PBEsol predicts that hexagonal Al3ScC3 (No. 194) (-1% uniaxial strain along [0001]) has a unit-cell parameter a of 3.350 Å, a cell length c of 16.48 Å, a density of 3.359 g/cm³, a mean nearest-neighbour (NN) spacing of 2.054 Å, a distance from carbon to the closest atom in its first coordination shell of 1.934 Å and a largest C–ligand distance in the first coordination shell of 2.057 Å. When unstrained Al3ScC3 (P63/mmc) is measured, a = 3.355, c = 16.776 Å.
PBEsol gives trigonal AlGa3In2Sb6 (No. 156) a G_VRH of 24.86 GPa, an aggregate Young's modulus Y (VRH) of 63.40 GPa, an elastic stiffness c11 of 82.52 GPa, an elastic stiffness c12 of 33.11 GPa, an elastic stiffness c13 of 23.31 GPa and an elastic stiffness c33 of 99.25 GPa.
PBEsol gives monoclinic Co3Fe4Mn (No. 6) (-1.5% uniaxial strain along [001]) a unit-cell parameter a of 4.868 Å, a lattice parameter b of 3.987 Å, a cell length c of 4.799 Å, a density of 8.592 g/cm³, a mean nearest-neighbour (NN) spacing of 2.396 Å and a distance from manganese to the closest atom in its first coordination shell of 2.394 Å.
PBEsol predicts that tetragonal Ni2TeO (No. 123) (remark: not the ground state) has an average DOS within approximately ±0.2 eV of the Fermi level of 0.876 states/eV per atom, a mean Fermi velocity ⟨vF⟩ of 4.282 10⁵ m/s, a spin polarization near EF of -15.39 % and a highest spin magnetic moment among all atomic sites of 0.696 μ_B.
LDA predicts that Al4PAs3 (Pmm2) (on the lattice of Ga4PAs3) has a calculated energy band gap of 1.33 eV.
HSE03 predicts that α-FeF3 (+3% biaxial strain in the (0001) plane) has a highest spin magnetic moment among all atomic sites of 4.136 μ_B. As measured, unstrained FeF3 (rhombohedral, R-3c) has an ordered moment of 4.45 μB (for Fe, neutron diffraction).
PBE predicts that ZrPtSi (F-43m) (-1% biaxial strain in the (001) plane) has an E(ε) − E(0) of 2.633 meV per atom and an average in-plane normal stress (+ tensile, − compressive) of -2.095 GPa.
HSEsol gives orthorhombic TiZrSr2O6 (No. 38) a calculated energy band gap of 3.77 eV.
PBE predicts that monoclinic NiFeP (No. 6) (-2% biaxial strain in the (010) plane) has an atomic volume of 10.8 Å³ per atom.
PBEsol gives Mg3Zn5O8 (P3m1) (P3m1 order with 25% unlike pairs) an energy per atom referenced to the P3m1-ordered phase with 12% unlike pairs of -1.328 meV per atom.
PBE gives rhombohedral ordered Ta0.25Nb0.75C (No. 166) (on the lattice of TaNb3N4) an average DOS within approximately ±0.2 eV of the Fermi level of 0.344 states/eV per atom.
PBEsol predicts that rhombohedral In2AlScO6 (No. 146) (-4.5% uniaxial strain along [0001]) has an atomic volume of 11.0 Å³ per atom.
PBE gives Zr3N4 (Fd-3m) a calculated Eg^dir of 0.756 eV. When Zr3N4 (cubic Th3P4 type, I-43d) is measured, the band gap is 1.6 eV (direct; spectroscopy combined with theory, soft X-ray spectroscopy).
PBEsol predicts that rhombohedral GaInO3 (No. 148) has a directionally averaged hole effective mass (harmonic mean) of 1.835 m_e.
MACE-MPA-0+D3(BJ) (machine-learned potential) gives monoclinic ordered Ga0.5Al0.5N (No. 8) an atomic volume of 10.9 Å³ per atom.
HSE06@PBE predicts that 4H-SiC (P63mc) (-0.8% biaxial strain in the (0001) plane) has a calculated Eg^dir of 4.395 eV. As measured, unstrained SiC (3C, F-43m) has a smallest direct gap of 6.0 eV (298 K).
MEAM (force field) predicts that Mn2FeNi (P4/mmm) (-2.25% biaxial strain in the (100) plane) has an E(ε) − E(0) of -4.789 meV per atom and an average in-plane normal stress (+ tensile, − compressive) of 3.617 GPa.
LDA gives an isolated sheet of Sc2SSeTe a directionally averaged hole effective mass (harmonic mean) of 0.163 m_e.
TPSS predicts that a sheet of SnS2 (+2% biaxial strain in its plane) has a directionally averaged hole effective mass (harmonic mean) of 0.515 m_e, an E(ε) − E(0) of 7.047 meV per atom and an avg. in-plane σ2D (tension > 0) of 1.587 N/m.
PBE gives orthorhombic ordered Si0.5Ge0.5C7 (No. 44) (-1.5% biaxial strain in the (001) plane) a largest C–ligand distance in the first coordination shell of 1.785 Å and a strain perpendicular to the (001) plane of 0.535 %.
PBE gives monoclinic GaAl7CaBa (No. 3) (+2% biaxial strain in the (010) plane, other dimensions held) an E(ε) − E(0) of 6.619 meV per atom and an average in-plane normal stress (+ tensile, − compressive) of 2.287 GPa.
LDA gives hexagonal SbVSe4 (No. 187) (+3% biaxial strain in the (11-20) plane, other dimensions held) a magnetization M of 0.15 μB/atom.
PBE gives tetragonal ordered In0.25Sc0.75N (No. 123) (on the lattice of YSc3N4) a bulk modulus B0 of 157 GPa.
PBEsol predicts that Pb3F5Cl (Cmc21) (at 4.5 GPa) has an atomic volume of 16.7 Å³ per atom.